First-principles data

* Ca3Cu2Ga (P4/mmm): r²SCAN electronic density of states near the Fermi level (within about 0.2 eV) 0.624 states/eV per atom, VRH shear modulus G 23.88 GPa, aggregate Young's modulus Y (VRH) 60.13 GPa, C11 64.03 GPa, C12 29.24 GPa, C13 29.60 GPa
* Ti<sub>2</sub>ZnGa intermetallic (P4/mmm): DFT-LDA electronic density of states near the Fermi level (within about 0.2 eV) 0.854 states/eV per atom, average band velocity magnitude at E<sub>F</sub> 3.116 10⁵ m/s
* W<sub>2</sub>Co intermetallic (I4/mcm): r²SCAN electronic density of states near the Fermi level (within about 0.2 eV) 0.804 states/eV per atom
* FeNi<sub>4</sub> intermetallic (I4/m): HSE electronic density of states near the Fermi level (within about 0.2 eV) 0.335 states/eV per atom, spin polarisation in the vicinity of the Fermi level -37.36 %, largest atomic spin magnetic moment 3.478 Bohr magnetons